DFT results

α-cristobalite SiO2(101) surface with 4.9 single silanol groups per nm², gain peak (mostly the symmetric C-H stretch of CH2 bonded to C and Mo) in the infrared difference spectrum (after less before, reacting groups only, field normal to the surface, 20 cm-1 line width) of the step O-MoCl4* + BEt3 → O-MoEtCl3* + BEt2Cl (earlier: MoCl5 binds at O-H and loses Cl as HCl), cell covering 1.6 square nanometres by r2SCAN+rVV10 (remark: not checked against measurements; the product may have lower forms) -> infrared intensity gained (per cell, as that of one line of the same height) 3.8 km/mol